First-principles data

DFT (LDA) gives o-HfO2 (Pca2₁, polar) (in-plane lattice fixed to the polar phase's (011) plane at -1% biaxial strain, most stable orientation of this phase) (remark: not checked against measurements) a shortest edge of the pseudocubic cell of 4.979 Å, a middle edge of the pseudocubic cell of 4.991 Å and a longest edge of the pseudocubic cell of 5.131 Å.
ωB97M-V/SMD//B3LYP-D4 predicts that OH⁻-induced splitting of Hf(OH)3-OHf(OH)3 (HfO2 model cluster) at its Hf–O bond under aqueous conditions (no further explicit waters, etchant at 1 mol/L, hydrolysis) (remark: this method missed its lab check; includes the metal's uptake of water; the metal may hold too few waters; with so few waters the separated reactants lie too high, so the etchant seems too reactive; forms with a further bridge, which can be much lower, were left out) has a Gibbs energy of the reactant complex relative to the separated reactants (25 °C) of -97.0 kJ/mol, a Gibbs energy of the transition state relative to the separated reactants (Hf-O breaks, 25 °C) of 2.7 kJ/mol and a Gibbs energy of the product complex relative to the separated reactants (25 °C) of 0.7 kJ/mol.
r2SCAN-D4//ωB97X-D3(BJ) predicts that the gas-phase silylation MoHCp(CO)3 + SiH4 → Mo(SiH3)Cp(CO)3 + H2 (remark: not checked against measurements) has a reaction enthalpy at 298 K of -32.5 kJ/mol.
scalar-relativistic Hartree-Fock predicts that the isolated neutral Li–Nb diatomic system (lowest-lying state found, central collision (b = 0), energy in the centre-of-mass frame) (remark: not checked against measurements) has a distance of closest approach (at 1 eV) of 1.982 Å, a distance of closest approach (at 3 eV) of 1.660 Å, a distance of closest approach (at 10 eV) of 1.304 Å, a distance of closest approach (at 30 eV) of 1.007 Å, a distance of closest approach (at 100 eV) of 0.721 Å and a distance of closest approach (at 300 eV) of 0.503 Å.
r2SCAN on r2SCAN+rVV10 geometries predicts that a surface Ru atom (bonded to H, 6 Al and 4 Ru; level with the adsorbate-free surface's top heavy atom) beside reacted SiMe3(NHSiMe3) (split into C5H16NSi2 (on Ru) and CH3 (on Ru)) on bare RuAl(110) (coverage 1.00 per nm²) (remark: other products may be lower) has a Bader charge of Ru (ground state) of -1.78 e and a Bader charge of Ru (with the core hole, counting its charge) of -1.60 e.
RPBE-D3//r2SCAN+rVV10 gives adsorbed H atom on amorphous Al2O3 (7.2 OH/nm²) (at an adsorbate coverage of 0.90 per square nanometre) (remark: not checked against measurements; a self-trapped state could be lower; one small patch, and a learned potential made the glass; the surface is metastable, as it has a lower form; a bond of the surface opens) an adsorption energy (negative if bound) of -0.20 eV and an adsorption energy (against half a free H2 molecule) of 2.09 eV.
rev-vdW-DF2 gives the loss of one F atom from adsorbed Al(C2H5)F to the Al/Rh-terminated RhAl(110) surface, leaving Al(C2H5)* and F* a Al-F distance in the transition state (breaking bond) of 2.62 Å, a magnitude of the transition state's imaginary frequency (rigid slab) of 120 cm-1, a net Bader charge on the adsorbate in the transition state of 0.18 e and a zero-point correction to the forward barrier of -0.02 eV.
a mean-field microkinetic model on RPBE//rev-vdW-DF2 (worse than guessing on published processes) gives thermal ALD of IrAl on Al/Ir-terminated IrAl(110) from Ir(acac)(CO)2, then Al(CH3)3 (doses: 10 Pa for 2 s then 100 Pa for 10 s, with 5 s purges, acac: acetylacetonate) (remark: this model missed its lab check; growth from the precursor alone may be false; the model has no sink for the precursor's carbon, so any that stays limits growth; no growth of IrAl, with solid C favoured; that may be false, as this functional puts deposition too far uphill; the co-reactant alone keeps depositing its own metal; not yet steady) a net Al growth per cycle (400 °C) of 0.60 atoms/nm² and a net Ir growth per cycle (400 °C) of 0.00 atoms/nm².
DFT-r2SCAN predicts that the yttrium rhenium boride Y3ReB7 [Cmcm, #63] (r²SCAN meta-GGA geometry, axes labelled b, c, a from longest to shortest) has a ballistic conductance per area (across the (001) plane) of 0.177 ×10¹⁵ S/m², a ballistic conductance per area (across the (100) plane) of 0.252 ×10¹⁵ S/m², a ballistic conductance per area (across the (010) plane) of 0.173 ×10¹⁵ S/m², a ballistic conductance per area (across the (110) plane) of 0.249 ×10¹⁵ S/m², a ballistic conductance per area (across the (101) plane) of 0.245 ×10¹⁵ S/m² and a ballistic conductance per area (across the (011) plane) of 0.175 ×10¹⁵ S/m².
DD-PBE0 on HSE06 geometries predicts that Cu on Zr's site in monoclinic ZrO2 [P21/c] (charge -2, spin 1/2, about C1 symmetry, nucleus: Zr with 7 O at 2.01 to 2.31 Å, 3.6 Å from the atom with the most spin) (remark: hardly checked against measurements for such a metal; the isotropic part lacks core polarization) has an axial ⁹¹Zr hyperfine coupling b (A∥ = a + 2b) of -0.71 MHz.
optB88-vdW//rev-vdW-DF2 gives the reaction MoCp(CO)2(NO)* → MoCp(CO)(NO)* + CO* on Mo(110) precovered with 1.1 (Cp) per nm² (supercell area of 1.75 nm²) (remark: the same calculation in rev-vdW-DF2 missed its lab check on clean surfaces' barriers; it may split as it lands; the barrier may be too high, as the path starts above the reactants' lowest state) an activation barrier from the adsorbed reactant of 0.72 eV.
PBE0-D3(BJ) gives gaseous NbBr3 a dipole moment of 0.94 D, a HOMO energy of -6.30 eV, a calculated HOMO-LUMO gap of 2.71 eV, a zero-point energy of 5.9 kJ/mol, a standard entropy at 298 K of 384 J/(mol K) and a harmonic wavenumber of the strongest infrared band of 278 cm-1.
CCSD(T)//PBE0-D3(BJ) gives the gas-phase reaction Si(CF3)(NMe2)3 → Si(CF3)(NMe2)2 + NMe2 (remark: not checked against measurements) a bond dissociation enthalpy at 298 K of 416.7 kJ/mol.
RPBE//rev-vdW-DF2 gives RhCl2(ad) + H(ad) → RhCl(ad) + HCl(ad) on RhSi(011) (MnP prototype, Si termination, b < a < c) (remark: no saddle was found on the path) an energy of the proposed path's top above the separately adsorbed reactants of 0.72 eV.
harmonic transition-state theory on optB88-vdW//rev-vdW-DF2 gives SiO* → O* + Si* on Ru(10-15) (remark: the same calculation in rev-vdW-DF2 missed its lab check on barriers; the saddle has no imaginary mode on a rigid slab) a log10 of the forward rate constant in s⁻¹ (200 °C) of 1.3, a log10 of the forward rate constant in s⁻¹ (300 °C) of 3.3, a log10 of the forward rate constant in s⁻¹ (400 °C) of 4.7, a log10 of the backward rate constant in s⁻¹ (300 °C, per site at unit coverages) of 1.7 and a log10 of the reaction probability per collision from the gas (300 °C) of 0.0.
harmonic transition-state theory on rev-vdW-DF2 predicts that the bond scission of adsorbed CH2C(O)CHNCH2O that gives CH2C(O)CHNCHO* and H* on copper (111) (remark: this method missed its lab check on barriers) has a log10 of the forward rate constant in s⁻¹ (200 °C) of 4.5, a log10 of the forward rate constant in s⁻¹ (300 °C) of 6.0, a log10 of the forward rate constant in s⁻¹ (400 °C) of 7.0 and a log10 of the backward rate constant in s⁻¹ (300 °C, per site at unit coverages) of 4.3.
HSE06+rVV10 on r2SCAN+rVV10 geometries gives single K adatom on a free-standing pristine 1T-PtSe2 monolayer (remark: the same calculation in r2SCAN+rVV10 missed its lab check; may not be converged) an energy relative to the free atom (at the transition state for passing through) of 2.96 eV.
PBE0-D3(BJ)/SMD//B3LYP-D4 gives aqueous-phase B–F bond scission of [B(OH)3-F]⁻ by OH⁻ (explicit solvation by 3 extra waters, 1 molar etchant, dissociative channel) (remark: this method missed its lab check; the change with temperature is unreliable; continuum solvation is poor at so high a charge) a log10 of the Eyring rate per bond in s⁻¹ (80 °C, 1 mol/L of etchant) of 2.9.
harmonic transition-state theory on r2SCAN+rVV10//rev-vdW-DF2 predicts that Ti(C2H5)Br3_ad → Ti(C2H4)Br3_ad + H_ad on Al-terminated γ-TiAl (110) (remark: the same calculation in rev-vdW-DF2 missed its lab check on barriers; the slab's lower magnetic state isn't used; further bonds break past the saddle) has a log10 of the forward rate constant in s⁻¹ (200 °C) of 3.7, a log10 of the forward rate constant in s⁻¹ (300 °C) of 5.3, a log10 of the forward rate constant in s⁻¹ (400 °C) of 6.5 and a log10 of the backward rate constant in s⁻¹ (300 °C, per site at unit coverages) of 5.2.
DFT-HSE06 gives O-deficient monoclinic Hf0.75Zr0.25O2 (P21/c) with 3.12% of O sites vacant and uncompensated (cell and ions relaxed to zero stress, single Hf24Zr8O62 SQS cell) (remark: not checked against measurements) a calculated band gap (counting any defect levels) of 1.82 eV.
B2GP-PLYP-D3(BJ)//ωB97X-D3(BJ) gives the gas-phase dissociative ionization e⁻ + SnMeBr2 → SnBr2⁺ + CH3 + 2 e⁻ (remark: not checked against measurements) a thermochemical threshold energy at 0 K of 10.39 eV.
r2SCAN + Boltzmann transport with a constant mean free path gives the lanthanum vanadium nitride La3V2N6 [I4/mmm, #139] (DFT-r2SCAN optimised crystal structure) (remark: this method missed its lab check; so anisotropic that a polycrystal's value can lie far from the mean) an apparent carrier density from the size of the mean Hall coefficient at 295 K of 0.401 ×10²² cm⁻³ and a Hall mobility at 295 K per nm of mean free path of 4.97 cm²/(V s).
RPBE-D3//r2SCAN+rVV10 predicts that SiPh(OMe)3 adsorbed on bare α-MoO3(010) (0.77 intact molecules per nm²) (remark: not checked against measurements) has an adsorption energy (negative if bound) of -0.59 eV.
r2SCAN+rVV10 predicts that the reaction Si-C + HCl → Si-Cl + H-C of one molecule with one Si-C bond in OSG (SiCOH) with a Si-CH2-Si to Si-O-Si ratio of 1:3 (Si32C16O48H32 cell) (at one 1.87 Å bond picked for a low transition state, with the attacked Si bonded to 2 O and 2 C, and the leaving C to 2 H and 2 Si at angles of 109°, 110° and 111° to the bond, before the molecule comes) (remark: the glass is a bond-switching model) has a Bader charge of the attacked Si of 3.04 e and a Bader charge of the leaving C of -1.44 e.
B2GP-PLYP-D3(BJ)//ωB97X-D3(BJ) predicts that gaseous InFI (name: fluoroiodoindium) (remark: not checked against measurements) has a vertical ionization energy of 8.81 eV, an adiabatic ionization energy of 8.02 eV and an adiabatic electron affinity of 3.24 eV.
DFT-r2SCAN predicts that a Ga atom (with a share of the trapped electrons; neighbours O at 1.86, 1.89 and 1.90 Å; nearest metal In at 2.64 Å; 4.2 Å from the defect) at interstitial H (charge -1; as a hydroxyl; nearest metals Zn at 2.5 Å, Ga at 2.5 Å, In at 2.6 Å, In at 2.7 Å and Zn at 3.0 Å) in InGaZnO4 in a low-density amorphous state at 5.24 g/cm³ (remark: such values missed their lab check; a learned potential made the glass; metals trap two of the electrons, and in HSE06 such forms are almost never as stable as charge +1; includes a lasting rearrangement of the glass) has a quadrupole coupling C_Q of ⁷¹Ga of 14.2 MHz and a field-gradient asymmetry η of 0.74.
PBEsol on HSE06 geometries gives an O vacancy (charge +2; 0.3 Å into the amorphous HfO2 from the interface; nearest its centre are O at 1.5 Å, Hf at 2.0 Å and Si at 2.1 Å) in a stack of bilayer of a-HfO2 on top of a-SiO2 (remark: atoms' shifts narrowly missed their lab check; one small model of the interface; includes a wider rearrangement of the stack; atoms move off their sites) an initial-state O 1s binding-energy shift caused by the defect (one atom 3.4 Å from the defect's centre, the lower in value of 2 sorts there) of 0.17 eV, an initial-state O 1s binding-energy shift caused by the defect (one atom 3.4 Å from the defect's centre, the higher in value of 2 sorts there) of 1.28 eV, an initial-state Hf 4f binding-energy shift caused by the defect (one atom 3.5 Å from the defect's centre) of 0.27 eV, an initial-state O 1s binding-energy shift caused by the defect (one atom 3.6 Å from the defect's centre) of 0.58 eV and an initial-state Hf 4f binding-energy shift caused by the defect (one atom 3.8 Å from the defect's centre) of 0.30 eV.
DFT-r2SCAN predicts that an O atom (bonded to 4 In; 2.76 Å from the defect) at interstitial H (charge -1; as a hydroxyl; nearest metals In at 2.5 Å, In at 2.6 Å, In at 2.7 Å, Zn at 2.8 Å and In at 2.8 Å) in amorphous In-Ga-Zn oxide (In:Ga:Zn = 3:1:1) (remark: not checked against measurements; a learned potential made the glass; metals trap two of the electrons, and in HSE06 such forms are almost never as stable as charge +1; includes a lasting rearrangement of the glass; without the cell's charged background, about 0.2 eV higher per unit of positive charge; with the core hole its sign may differ) has an initial-state O 1s binding-energy shift (relative to its element's mean in the defect-free film) of 0.08 eV and an initial-state O 1s binding-energy shift (relative to the same atom without the defect) of 0.13 eV.
transition-state theory with Eckart tunneling on r2SCAN-D4//ωB97X-D3(BJ) gives CrO2Cl2 + H2O → CrO(OH)2Cl2 (addition, gas phase) (remark: not checked against measurements; may be far slower at low pressure) a log10 of the rate constant in cm³ molecule⁻¹ s⁻¹ (100 °C, high-pressure limit) of -28.6, a log10 of the rate constant in cm³ molecule⁻¹ s⁻¹ (200 °C, high-pressure limit) of -25.5, a log10 of the rate constant in cm³ molecule⁻¹ s⁻¹ (300 °C, high-pressure limit) of -23.5 and a log10 of the rate constant in cm³ molecule⁻¹ s⁻¹ (400 °C, high-pressure limit) of -22.0.
r2SCAN molecular dynamics predicts that one impact of a neutral 4 eV Xe atom on Pt(111) without adsorbates (θi = 45° from the normal, impact parameters b1 = 1.61 Å and b2 = 1.20 Å (both top-layer Pt), Ts = 0 K) (remark: not checked against measurements; one trajectory, not a mean) has a kinetic energy of the reflected Xe of 2.54 eV, a share of its energy that the reflected Xe keeps of 63.5 %, an exit angle of the reflected Xe (from the normal) of 62 degrees and a scattering angle of the reflected Xe (from its incident direction) of 73 degrees.
harmonic transition-state theory on rev-vdW-DF2 predicts that the reaction WH2(Cp)* → WH(Cp)* + H* on W(110) (remark: this method missed its lab check on barriers) has a log10 of the forward rate constant in s⁻¹ (200 °C) of 11.3, a log10 of the forward rate constant in s⁻¹ (300 °C) of 11.6, a log10 of the forward rate constant in s⁻¹ (400 °C) of 11.8 and a log10 of the backward rate constant in s⁻¹ (300 °C, per site at unit coverages) of 10.2.
DFT-r2SCAN predicts that a Ga atom (bonded to 4 O; 2.47 Å from the defect) at an O vacancy holding two H (charge +2; as one H on metal and a hydroxyl; the missing O was bonded to 2 In and 1 Ga; nearest metals Ga at 1.9 Å, In at 2.1 Å, In at 2.2 Å, Ga at 3.2 Å and Ga at 3.2 Å) in non-crystalline In–Ga–Zn oxide with [In]:[Ga]:[Zn] = 1:3:2 (remark: not checked against measurements; a learned potential made the glass; without the cell's charged background, about 0.2 eV higher per unit of positive charge; with the core hole its sign may differ) has an initial-state Ga 1s binding-energy shift (relative to its element's mean in the defect-free film) of 0.33 eV and an initial-state Ga 1s binding-energy shift (relative to the same atom without the defect) of 0.40 eV.